DFT results

Q: What does DFT-r2SCAN give for orthorhombic RbBe2B2O4(BO3) [Pmn2_1]?
A: The dimensionless Fröhlich coupling strength for electrons is 3.23, the polaron binding energy E_pol (electron) is 202 meV, the e⁻ polaron eff. mass is 1.3 m_e and the average LO phonon energy is 60 meV.

Q: What does r²SCAN+rVV10 give for monoclinic Ba2ZnBiP [P2_1/m]?
A: The specific heat at constant volume at 298 K is 0.207 J/g·K.

Q: What does DFT-r2SCAN give for trigonal ScAlWO6 [P-31c] (absolute temperature 300 K)?
A: The lattice thermal conductivity along the a axis within a single 100 nm grain is 4.5 W/m·K, the lattice thermal conductivity along the b axis within a single 100 nm grain is 4.5 W/m·K and the single-grain lattice thermal conductivity κ_l (c axis, 100 nm grain) is 4.2 W/m·K.

Q: What does HSE06 with spin–orbit coupling give for rhombohedral AuRhS2 [R-3m]?
A: The electrical conductivity per relaxation time σ/τ of the undoped material at 900 K is 0.0015 ×10¹⁸ per Ω m s.